Calculated properties

As measured, unstrained MgTe (β, wurtzite, P63mc) has a static permittivity of 6.1. With DFT-PBE, we obtain for wurtzite magnesium telluride in P6_3mc, No. 186 (+2% (0001) biaxial strain) a low-frequency dielectric constant of 8.

Calculations on Ba2CaO6Te in I4/m, No. 87 with DFT-PBEsol yield a low-frequency dielectric constant of 18.

With DFT-r2SCAN, we obtain for ordered Ge0.125Si0.875C in Pm, No. 6 (constrained to the SnSi7C8 lattice) a low-frequency dielectric constant of 10.

Experiment gives MgF2 (P42/mnm) a static permittivity of 5 (bulk value). Calculations on rutile MgF2 in P42/mnm with DFT-PBE yield a low-frequency dielectric constant of 5.